When hexagonal Mg2Co3P (space group P63/mmc) is calculated with DFT-r2SCAN, the interband contribution to ε2 at 3 eV is 15 and the interband contribution to ε2 at 5 eV is 8.9.
We ran DFT-r2SCAN on orthorhombic RhTaO4 (space group Cmmm) and found that its interband contribution to ε2 at 3 eV is 4.5 and its interband contribution to ε2 at 5 eV is 6.9.
We ran DFT-r2SCAN on Ca2Rh5B4 (space group Fmmm) and found that its interband contribution to ε2 at 0.5 eV is 28, its interband contribution to ε2 at 0.75 eV is 24, its interband contribution to ε2 at 1 eV is 18, its interband contribution to ε2 at 1.25 eV is 21, its interband contribution to ε2 at 1.5 eV is 25 and its interband contribution to ε2 at 2 eV is 17.
When CaNiGeN (space group P4/nmm) is calculated with DFT-r2SCAN, the interband contribution to ε2 at 3 eV is 8.0 and the interband contribution to ε2 at 5 eV is 5.6.
When tetragonal ScInGa2 (space group P4/mmm) is calculated with DFT-r2SCAN, the interband contribution to ε2 at 3 eV is 13 and the interband contribution to ε2 at 5 eV is 8.3.
We ran DFT-r2SCAN on Sc2Pd2In (space group Immm) and found that its interband contribution to ε2 at 0.5 eV is 41, its interband contribution to ε2 at 0.75 eV is 33, its interband contribution to ε2 at 1 eV is 24, its interband contribution to ε2 at 1.25 eV is 22, its interband contribution to ε2 at 1.5 eV is 20 and its interband contribution to ε2 at 2 eV is 14.
We ran DFT-r2SCAN on tetragonal Au2HfIn (space group P4/mmm) and found that its interband contribution to ε2 at 0.5 eV is 53, its interband contribution to ε2 at 0.75 eV is 41, its interband contribution to ε2 at 1 eV is 35, its interband contribution to ε2 at 1.25 eV is 25, its interband contribution to ε2 at 1.5 eV is 24 and its interband contribution to ε2 at 2 eV is 18.
When tetragonal Ca2GaAl (space group P4/mmm) is calculated with DFT-r2SCAN, the interband contribution to ε2 at 0.5 eV is 6.5, the interband contribution to ε2 at 0.75 eV is 8.3, the interband contribution to ε2 at 1 eV is 7.2, the interband contribution to ε2 at 1.25 eV is 12, the interband contribution to ε2 at 1.5 eV is 19 and the interband contribution to ε2 at 2 eV is 13.
We ran r2SCAN+rVV10 on orthorhombic Rh2Se (space group Cmcm) and found that its interband contribution to ε2 at 0.5 eV is 56, its interband contribution to ε2 at 0.75 eV is 52, its interband contribution to ε2 at 1 eV is 31, its interband contribution to ε2 at 1.25 eV is 29, its interband contribution to ε2 at 1.5 eV is 33 and its interband contribution to ε2 at 2 eV is 24.
When tetragonal La2AsTe (space group P4/mmm) is calculated with r2SCAN+rVV10, the interband contribution to ε2 at 3 eV is 6.4 and the interband contribution to ε2 at 5 eV is 8.8.
We ran DFT-r2SCAN on hexagonal CaLa2Si6 (space group P6/mmm) and found that its interband contribution to ε2 at 0.5 eV is 83, its interband contribution to ε2 at 0.75 eV is 51, its interband contribution to ε2 at 1 eV is 38, its interband contribution to ε2 at 1.25 eV is 34, its interband contribution to ε2 at 1.5 eV is 19 and its interband contribution to ε2 at 2 eV is 10.
When tetragonal Ca2NiCoN2 (space group P42/mnm) is calculated with DFT-r2SCAN, the interband contribution to ε2 at 0.5 eV is 24, the interband contribution to ε2 at 0.75 eV is 14, the interband contribution to ε2 at 1 eV is 9.1, the interband contribution to ε2 at 1.25 eV is 7.1, the interband contribution to ε2 at 1.5 eV is 8.3 and the interband contribution to ε2 at 2 eV is 11.